{"formula": "bare m-HfO2(001) surface", "case": "surface Hf atom (bonded to 6 O; 0.8 Å below the adsorbate-free surface's top heavy atom) beside intact adsorbed pyridine, coverage 0.95 per nm²", "xc": "PBEsol ΔSCF on r²SCAN+rVV10 geometries", "remark": "its lab check passed, but had no case like this; the surface is metastable, as it has a lower form; its calibration, in a metal, may not carry over; a bond of the surface opens; less sure for a transition metal in a compound", "binding energy E_b of the hafnium 4f7/2 level with respect to the vacuum level of the surface without adsorbates (calibrated to one measured line) [eV]": 21.59}